First-principles data

## TiB2 (titanium diboride) (P6/mmm), chlorine trapped by the titanium vacancy, Cl coordinated by 6 B and 2 Ti
RPBE on rescaled r2SCAN geometries results
remark: not checked against measurements
interstitial Cl–vacancy binding energy without zero-point correction (positive = attractive): 6.54 eV
Cl–vacancy binding energy (relative to interstitial Cl, positive for attraction, with r2SCAN ZPE correction): 6.58 eV